Simulation summary

## MnNbF6(110) surface (P-1), top layer F, then 2 F, from the bulk band edges
r²SCAN+U results
ionization energy: 5.12 eV

## BaSr2ZnO4(100) surface (Cmcm), top layer BaSr2ZnO4, then BaSr2ZnO4, from the bulk band edges
DFT-HSE06 results
ionization energy: 4.60 eV

## Ag2ZnFeF7 (Imma), (101) surface, ending in 2 F over F, from the bulk band edges
DFT-HSE06 results
ionization energy: 7.49 eV

## Ga4SnO8(71-1) surface (C2/m), top layer Ga4SnO8, then Ga4SnO8, from the bulk band edges
DFT-HSE06 results
ionization energy: 8.95 eV

## C11H18CdO10(100) surface (P-1), top layer O, then H (out of CH2O), O, CH (out of CH2O), HO (out of CH2O), CHO (out of CH2O) and H, from the bulk band edges
DFT-HSE06 results
ionization energy: 6.43 eV

## MoO3 (Pc), (010) surface, ending in O over half a plane of O and O, from the bulk band edges
r²SCAN+rVV10 results
ionization energy: 9.08 eV
experiment: MoO3 (Pnma): ionisation energy = 9.5 eV

## ZnCoPdO4 (Imma), (110) surface, ending in CoPdO4 over Zn, from the bulk band edges
DFT-r2SCAN results
ionization energy: 5.89 eV

## chromium orthoniobate (CrNbO4) (C2/m), (110) face, top layer O, then O and Cr, from the bulk band edges
r²SCAN+U results
ionization energy: 6.31 eV

## Zn2SnSiAs4 (I-42m), (101) surface, ending in half a plane of Sn over As, from the bulk band edges
DFT-r2SCAN results
ionization energy: 4.70 eV

## Ba2Yb(BO3)2Cl(101) surface (P21/m), top layer Cl, then 2 O, from the bulk band edges
DFT-r2SCAN results
ionization energy: 6.07 eV

## La3BeAlS7 (P63), (10-10) surface, ending in half a plane of Al over S, from the bulk band edges
DFT-r2SCAN results
ionization energy: 5.43 eV

## Cu2SiS3(110) surface (Cmc21), top layer CuSiS2, then Cu2S2, from the bulk band edges
DFT-r2SCAN results
ionization energy: 5.29 eV

## La15GdO24(001) surface (C2), top layer LaO2, then O, from the bulk band edges
DFT-r2SCAN results
ionization energy: 4.47 eV

## La3CrWO6S3(11-20) surface (P63/m), top layer a half-occupied layer of La, then S, from the bulk band edges
DFT-HSE06 results
ionization energy: 4.33 eV

## GeAs4Se7(10-12) surface (P-3m1), top layer a half-occupied layer of GeSe, then AsSe, from the bulk band edges
r²SCAN+rVV10 results
ionization energy: 5.11 eV

## Ca4RuO6(10-11) surface (R-3c), top layer O, then 2 Ca, from the bulk band edges
DFT-r2SCAN results
ionization energy: 2.50 eV